{"compound": "CdZnSnO4", "space_group": "Pmma", "system": "-1% uniaxial strain along [001]", "method": "DFT (PBEsol)", "strain energy Es [meV atom⁻¹]": 0.508, "σ (uniaxial, tension positive) [GPa]": -1.139}
{"compound": "high-temperature hexagonal BaAl2O4", "system": "+1.2% strain applied along the [0001] axis", "method": "PET-MAD-S 1.6 (machine-learned potential)", "strain energy Es [meV atom⁻¹]": 1.321, "σ (uniaxial, tension positive) [GPa]": 2.361}